Calculated properties

crystal & symmetry & system & method & remark & result \\
\hline
monoclinic hafnium dioxide & - & Fᵢ-C_O, charge 0, spin 1/2, on the O site with 3 Hf at a mean 2.08 Å, about C1 symmetry, nucleus: O with 1 C at 1.44 Å and 3 Hf at 2.11 to 2.21 Å, 1.44 Å from the atom with the most spin & PBEsol on HSE06 geometries & a lower, rearranged state exists & isotropic ¹⁷O hyperfine coupling a -7.65 MHz; axial ¹⁷O hyperfine coupling b (A∥ = a + 2b) -18.1 MHz; quadrupole coupling eQVzz/h of ¹⁷O -5.99 MHz; net spin on the atom (in its Voronoi cell) 0.110 electrons \\
MgO & Fm-3m & C on O's site, charge -1, spin 1/2, about D3d symmetry, nucleus: O with 6 Mg at 2.04 to 2.14 Å, 3.07 Å from the atom with the most spin, mean of 6 alike & r2SCAN on HSE06 geometries & in a test radical the isotropic part was over 25% off the all-electron value & isotropic ¹⁷O hyperfine coupling a 3.33 MHz; axial ¹⁷O hyperfine coupling b (A∥ = a + 2b) 0.05 MHz \\
alpha-quartz silicon dioxide & - & Hᵢ-B_Si, charge -1, spin 1/2, about C1 symmetry, nucleus: O with 1 B at 1.47 Å and 1 Si at 1.58 Å, 2.35 Å from the atom with the most spin & DD-PBE0 on HSE06 geometries & this charge is never the stable one & isotropic ¹⁷O hyperfine coupling a -7.85 MHz; axial ¹⁷O hyperfine coupling b (A∥ = a + 2b) -6.01 MHz; quadrupole coupling eQVzz/h of ¹⁷O -6.36 MHz; net spin on the atom (in its Voronoi cell) 0.029 electrons \\
β-Ga2O3 & C2/m & F on O's site next to a vacancy of Ga, charge 0, spin 1, on the Ga site with 4 O at a mean 1.84 Å and the O site with 3 Ga at a mean 1.91 Å, about C1 symmetry, nucleus: O with 2 Ga at 1.98 Å, with the most spin & DD-PBE0 on HSE06 geometries & - & isotropic ¹⁷O hyperfine coupling a -23.4 MHz; axial ¹⁷O hyperfine coupling b (A∥ = a + 2b) -68.1 MHz; quadrupole coupling eQVzz/h of ¹⁷O -14.9 MHz; net spin on the atom (in its Voronoi cell) 0.944 electrons \\
HfZrO4 & Pc & La on Hf's site, polar orthorhombic phase, Hf and Zr in alternate (001) planes, charge +2, spin 3/2, about C1 symmetry, nucleus: O with 1 O at 2.08 Å, 1 Hf at 2.11 Å, 1 Zr at 2.11 Å and 1 La at 2.32 Å, 5.2 Å from the atom with the most spin & DD-PBE0 on HSE06 geometries & a lower, rearranged state exists; the defect's images may have set the spin's place & isotropic ¹⁷O hyperfine coupling a -18.3 MHz; axial ¹⁷O hyperfine coupling b (A∥ = a + 2b) -28.1 MHz; quadrupole coupling eQVzz/h of ¹⁷O -8.70 MHz; net spin on the atom (in its Voronoi cell) 0.516 electrons \\
wurtzite zinc(II) oxide & P6₃mc & vanadium replacing Zn, charge +2, spin 1/2, about Cs symmetry, nucleus: O with 1 V at 1.81 Å and 3 Zn at 2.09 to 2.13 Å, 1.81 Å from the atom with the most spin, mean of 2 alike & r2SCAN on HSE06 geometries & in a test radical the isotropic part was over 25% off the all-electron value & isotropic ¹⁷O hyperfine coupling a 0.50 MHz; axial ¹⁷O hyperfine coupling b (A∥ = a + 2b) -5.86 MHz \\
IGZO (InGaZnO₄) & P2/m & Li_Zn-F_O, Ga and Zn ordered in rows, charge +1, spin 1/2, on the O site with 3 In and 1 Zn at a mean 2.12 Å, about Cs symmetry, nucleus: O with 2 Ga at 1.97 Å and 1 Li at 2.13 Å, with the most spin & PBEsol on HSE06 geometries & - & isotropic ¹⁷O hyperfine coupling a -19.2 MHz; axial ¹⁷O hyperfine coupling b (A∥ = a + 2b) -65.4 MHz; quadrupole coupling eQVzz/h of ¹⁷O -4.09 MHz; net spin on the atom (in its Voronoi cell) 0.438 electrons \\
corundum (aluminium oxide) & - & In_Al, charge +1, spin 1/2, about C1 symmetry, nucleus: O with 4 Al at 1.89 to 2.10 Å, 2.39 Å from the atom with the most spin & HSE06 hybrid DFT & - & isotropic ¹⁷O hyperfine coupling a -38.6 MHz; axial ¹⁷O hyperfine coupling b (A∥ = a + 2b) -57.9 MHz; quadrupole coupling eQVzz/h of ¹⁷O -4.72 MHz; field-gradient asymmetry η 0.31; net spin on the atom (in its Voronoi cell) 0.350 electrons; net s spin on the atom (in its PAW sphere) 0.007 electrons \\
bixbyite In2O3 & Ia-3 & N on O's site next to N on O's site, charge +1, spin 1/2, about C2 symmetry, nucleus: O with 4 In at 2.11 to 2.24 Å, 2.92 Å from the atom with the most spin, mean of 2 alike & r2SCAN on HSE06 geometries & rough, as it's sensitive to the k-mesh; in a test radical the isotropic part was over 25% off the all-electron value & isotropic ¹⁷O hyperfine coupling a 1.74 MHz; axial ¹⁷O hyperfine coupling b (A∥ = a + 2b) -1.29 MHz \\
rutile (titania) & - & Cu_Ti, charge +2, spin 5/2, about C1 symmetry, nucleus: O with 3 Ti at 1.91 to 2.00 Å, 3.51 Å from the atom with the most spin, mean of 2 alike & PBEsol on HSE06 geometries & a lower, rearranged state exists; not a gapped ground state in this method & isotropic ¹⁷O hyperfine coupling a -1.19 MHz; axial ¹⁷O hyperfine coupling b (A∥ = a + 2b) -1.26 MHz; quadrupole coupling eQVzz/h of ¹⁷O 1.16 MHz; net spin on the atom (in its Voronoi cell) 0.047 electrons \\
monoclinic zirconium oxide & P2₁/c & Zrᵢ, charge +3, spin 1/2, about C1 symmetry, nucleus: O with 4 Zr at 2.04 to 2.33 Å, 4.31 Å from the atom with the most spin & PBEsol on HSE06 geometries & - & isotropic ¹⁷O hyperfine coupling a -0.09 MHz; axial ¹⁷O hyperfine coupling b (A∥ = a + 2b) -3.54 MHz; quadrupole coupling eQVzz/h of ¹⁷O 1.31 MHz; net spin on the atom (in its Voronoi cell) 0.027 electrons \\
alpha-quartz germanium oxide & - & F_O, charge 0, spin 1/2, about C1 symmetry, nucleus: O with 2 Ge at 1.75 Å, 3.33 Å from the atom with the most spin & r2SCAN on HSE06 geometries & this charge is never the stable one; in a test radical the isotropic part was over 25% off the all-electron value & isotropic ¹⁷O hyperfine coupling a -12.4 MHz; axial ¹⁷O hyperfine coupling b (A∥ = a + 2b) -0.77 MHz \\